Si(001)-(2×1), bare except at the reaction site, reaction BH2* → BH* + H* (decomposition of an adsorbed fragment; the group's H moves to a surface Si atom that is three or more bonds from its site, and its B atom bonds to a surface Si atom that is two bonds from its site) at neighbouring atoms of two dimers in one row (Si-BH2 and Si-H), in-plane supercell area 2.36 nm² by r2SCAN+rVV10 (remark: a state with two lone dangling bonds may have a lower, spin-polarized form; the reference surface isn't in its lowest form; the surface rearranged as it relaxed) => product-state bond length of the newly formed H–Si bond 1.49 Å, product-state bond length of the newly formed B–Si bond 2.00 Å
otherwise clean pseudomorphic Si0.5Ge0.5(001)-2×1 on Si (−2.0% in-plane strain), reaction Si2H5* → SiH(SiH3)* + H* (decomposition of an adsorbed fragment; the group's H moves to a surface Si atom that is three or more bonds from its site, and its Si atom bonds to a surface Si atom that is bonded to its site) at the two atoms of one dimer (Si-Si2H5 and Si-H), in-plane supercell area 2.36 nm² by r2SCAN+rVV10 (remark: one random arrangement of the alloy) => product-state bond length of the newly formed H–Si bond 1.49 Å, interatomic distance of the newly created Si-Si bond in the reaction product 2.37 Å